orthorhombic Hf0.5Zr0.5O2(100) on amorphous SiO2, O atom (bonded to 3 Si at 1.80 to 1.86 Å; 4.7 Å from the defect's centre; 4.7 Å into the amorphous SiO2 from the other interface) at an O vacancy (charge +2; 4.6 Å into the amorphous SiO2 from the interface) in a stack by PBEsol ΔSCF on HSE06 geometries (remark: atoms' shifts narrowly missed their lab check; one small model of the interface; the alloy is an ordered stand-in; atoms move off their sites) -> final-state (screening) part of the O 1s shift (relative to the same atom without the defect) -0.46 eV